DFT results

stannite-type Cu2CdGeTe4 was studied in PET-OMAD-S (machine-learned potential), where its elastic constant C44 equals 25.92 GPa, its Poisson's ratio (Hill) equals 0.333, its isotropic aggregate V_P equals 3.543 km/s, its polycrystalline transverse sound velocity equals 1.773 km/s and its Debye temperature derived from elastic moduli equals 194.7 K.

RhNiZn2 [No. 123] was studied in MACE-MPA-0 (machine-learned potential), where its elastic constant C44 equals 107.8 GPa, its Poisson's ratio (Hill) equals 0.334, its isotropic aggregate V_P equals 4.963 km/s, its polycrystalline transverse sound velocity equals 2.477 km/s and its Debye temperature derived from elastic moduli equals 351.3 K.

Within SevenNet-l3i5 (machine-learned potential), EuAg2Zn2 [No. 139] is found to have an elastic constant C44 of 20.33 GPa, a Poisson's ratio (Hill) of 0.394, an isotropic aggregate V_P of 3.082 km/s, a polycrystalline transverse sound velocity of 1.291 km/s and a Debye temperature derived from elastic moduli of 156.7 K.

Sr4OSe3 [No. 166] was studied in SevenNet-l3i5 (machine-learned potential), where its elastic constant C44 equals 32.42 GPa, its Poisson's ratio (Hill) equals 0.314, its isotropic aggregate V_P equals 4.005 km/s, its polycrystalline transverse sound velocity equals 2.088 km/s and its Debye temperature derived from elastic moduli equals 230.5 K.

Within rVV10, InGa2TeSe2 [No. 156] is found to have an elastic constant C44 of 9.76 GPa and a Poisson's ratio (Hill) of 0.271.

Within PET-OMat-S (machine-learned potential), ZrPd2Au [No. 139] is found to have an elastic constant C44 of 81.29 GPa, a Poisson's ratio (Hill) of 0.323, an isotropic aggregate V_P of 4.497 km/s, a polycrystalline transverse sound velocity of 2.299 km/s and a Debye temperature derived from elastic moduli of 298.1 K.

SrIrZn2 [No. 160] was studied in PET-OMat-S (machine-learned potential), where its elastic constant C44 equals 13.09 GPa, its Poisson's ratio (Hill) equals 0.318, its isotropic aggregate V_P equals 3.307 km/s, its polycrystalline transverse sound velocity equals 1.709 km/s and its Debye temperature derived from elastic moduli equals 200.9 K.

LiTiRuP [No. 216] was studied in PBEsol, where its elastic constant C44 equals 117.7 GPa, its Poisson's ratio (Hill) equals 0.301, its isotropic aggregate V_P equals 6.785 km/s, its polycrystalline transverse sound velocity equals 3.617 km/s and its Debye temperature derived from elastic moduli equals 519.9 K.

ZrWMo2 [No. 225] was studied in PBEsol, where its elastic constant C44 equals 63.88 GPa, its isotropically averaged Drude plasma energy equals 7.888 eV, its ⟨ρλ⟩ (orientational average) equals 6.387 10⁻¹⁶ Ω m², its Poisson's ratio (Hill) equals 0.342, its isotropic aggregate V_P equals 5.383 km/s and its polycrystalline transverse sound velocity equals 2.639 km/s.

NbMoVCrC2 [No. 99] was studied in MACE-MPA-0 (machine-learned potential), where its elastic constant C44 equals 106.9 GPa, its Poisson's ratio (Hill) equals 0.285, its isotropic aggregate V_P equals 7.857 km/s, its polycrystalline transverse sound velocity equals 4.308 km/s and its Debye temperature derived from elastic moduli equals 631.0 K.

Within PET-OMAD-S (machine-learned potential), PtCoO2 delafossite is found to have an elastic constant C44 of 72.33 GPa, a Poisson's ratio (Hill) of 0.323, an isotropic aggregate V_P of 5.797 km/s, a polycrystalline transverse sound velocity of 2.966 km/s and a Debye temperature derived from elastic moduli of 458.1 K.

Be2SSe [No. 122] was studied in PET-OMAD-S (machine-learned potential), where its elastic constant C44 equals 71.93 GPa, its Poisson's ratio (Hill) equals 0.223, its isotropic aggregate V_P equals 6.789 km/s, its polycrystalline transverse sound velocity equals 4.052 km/s and its Debye temperature derived from elastic moduli equals 535.9 K.